DFT results

| crystal | space group | case | theory | result |
|---|---|---|---|---|
| Cu$_{3}$Sb$_{0.375}$As$_{0.625}$S$_{4}$ | #121 | chemically disordered alloy | DFT (r2SCAN) | mean separation between nearest-neighbor antimony and sulfur atoms 2.42 Å; mean separation between nearest-neighbor arsenic and sulfur atoms 2.27 Å |
| triclinic La$_{2}$W$_{2}$O$_{9}$ | - | (100)-oriented surface, O-terminated, with La beneath, from the bulk band edges | hybrid DFT (HSE06) | electron affinity 2.88 eV |
| sulvanite-type copper tantalum telluride | - | Fe$_\text{Ta}$, Δμ at the growth limit of lowest defect ΔH$_{f}$ | r2SCAN+rVV10 with HSE06 band edges | E$_{form}$ at the VBM (q = +1) 0.08 eV; E$_{form}$ at the VBM (q = 0) 0.43 eV; E$_{form}$ at the VBM (q = -1) 1.21 eV; E$_{form}$ at the VBM (q = -2) 2.43 eV |
| Ba3In2P4 | C2/c | P vacancy, site 8f at 0.16 0.09 0.57, in the growth that favours it most | r2SCAN+rVV10 with HSE06 band edges | formation energy (E$_{F}$ = E$_{g}$/2) 1.31 eV |